{"formula": "InGaBSb₃", "sg": "Cc", "xc": "HISS", "computed band gap [eV]": 1.09}